Q: What does HSE06 hybrid DFT give for the (11-20) facet of hexagonal sodium diselenide (#194) (7.0 Å slab)?
A: The E_surf is 0.35 J/m2.

Task: estimate the HSE06 hybrid DFT result for Se_Te in tetragonal PdTeI (#131) (substitution level 1/8) (remark: doubtful: the cells may differ in a second way, such as a distortion that only some of them made, so their differences needn't come from the stated change).
Answer: substitution energy 0.06 eV

Q: What does DFT (PBEsol) give for neutral Rb_i in tetragonal Rb3PtH5 (#127) (cell size N_atoms = 36) (remark: doubtful)?
A: The net magnetic moment of the simulation cell (spin only) is 0.265 μ_B and the maximum local spin moment is 0.013 μ_B.

Q: What does HSE06 hybrid DFT give for rhombohedral Co3Ga2Al2 (#166)?
A: The calculated bandgap energy is 0.00 eV.

Task: estimate the DFT (PBEsol) result for the (100) surface of WCo3 (Pmmn) (6.1 Å film).
Answer: E_surf 3.08 J/m2

Task: estimate the DD-RSH-CAM result for Sr_K (site 2 of 2) in rhombohedral K2PbHgCl6 (#146) (substitution level 1/6).
Answer: calculated occupied-unoccupied gap 2.017 eV, net magnetic moment of the simulation cell (spin only) 1 μ_B and maximum local spin moment 0.467 μ_B

Task: estimate the WC result for Y3NiPtAg3 (P-62c) (remark: doubtful: it includes the strain energy of another functional's geometry).
Answer: alloy formation enthalpy from the P-62m parent compounds Y3Pt2Ag3 and Y3Ni2Ag3 6.904 meV per atom

Task: estimate the HSE06 hybrid DFT result for cubic HfNH (#216).
Answer: formation energy from the elements -1.31 eV atom⁻¹

Task: estimate the r2SCAN meta-GGA result for P_Se (site 1 of 2) in rhombohedral Pd3Se4 (#166) (substitution level 1/16) (remark: doubtful: it includes the strain energy of another functional's geometry).
Answer: substitution energy 0.76 eV

Task: estimate the HSEsol result for the (100) surface of Ta2Ni3 (P4/nmm) (7.8 Å film).
Answer: WF 4.20 eV

Q: What does DFT (PBEsol) give for C15 TaV2 (#227)?
A: The density of states within about 0.4 eV of the Fermi energy is 1.308 states/eV per atom.

Task: estimate the r2SCAN meta-GGA result for trigonal HfTiSi2O8 (#143).
Answer: calculated largest Eg near the Fermi energy 4.701 eV and calculated occupied-unoccupied gap 4.701 eV

Task: estimate the BEEF-vdW result for Hg_Tl (site 1 of 2) in monoclinic CsRbTl2I4 (#10) (substitution level 1/8) (remark: doubtful: it includes the strain energy of another functional's geometry).
Answer: substitution energy 1.90 eV

Q: What does DFT-LDA give for Nb_Mo in hexagonal W2MoSe2Te4 (#187) (substitution level 1/4) (remark: doubtful: it includes the strain energy of another functional's geometry)?
A: The substitution energy is -1.00 eV.

Q: What does r2SCAN+rVV10 give for monoclinic Cd7ZnSe5Te3 (#6)?
A: The calculated largest Eg near the Fermi energy is 0.865 eV and the calculated occupied-unoccupied gap is 0.865 eV.

Task: estimate the DFT (PBEsol) result for the (101) facet of tetragonal BaAlGeF (#129) (3.9 Å slab).
Answer: E_surf 0.67 J/m2

Task: estimate the HSE06 hybrid DFT result for the (001) surface of PtPd4Cu4 (I4/mmm) (5.6 Å film).
Answer: WF 4.91 eV

Q: What does r2SCAN+rVV10 give for neutral V_Tl in orthorhombic thallium bromide (#63) (cell size N_atoms = 24)?
A: The displacement d_max of the most displaced host atom is 0.192 Å.

Task: estimate the rVV10 result for monoclinic Ta2SnTe6 (#12).
Answer: formation energy from the elements -0.21 eV atom⁻¹

Task: estimate the rev-vdW-DF2 result for N_C (site 2 of 2) in monoclinic Zr5NbC6 (#12) (substitution level 1/18).
Answer: density of states within about 0.4 eV of the Fermi energy 0.240 states/eV per atom

Task: estimate the DFT-LDA result for a neutral Ge-on-Ni antisite (13-fold site) in Ni2Ge (P-62m) (27-atom cell, Ge-rich) (remark: doubtful: it includes the strain energy of another functional's geometry).
Answer: defect formation enthalpy ΔHf 0.46 eV

Q: What does r2SCAN+rVV10 give for the (100) facet of orthorhombic Al5P3Sb2 (#44) (4.1 Å slab)?
A: The VBM depth below vacuum is 5.89 eV.

Q: What does HSE06 hybrid DFT give for neutral S_Se (site 1 of 4) in rhombohedral Cd4ZnSSe4 (#160) (cell size N_atoms = 30)?
A: The calculated largest Eg near the Fermi energy is 1.609 eV and the calculated occupied-unoccupied gap is 1.609 eV.

Task: estimate the r2SCAN meta-GGA result for monoclinic Ga5P3As2 (#5).
Answer: length of lattice vector a 12.37 Å, unit cell dimension b 5.534 Å, c-axis length 8.746 Å, density 4.637 g/cm³, average nearest-neighbour interatomic distance 2.379 Å and β (conventional cell) 135.0 °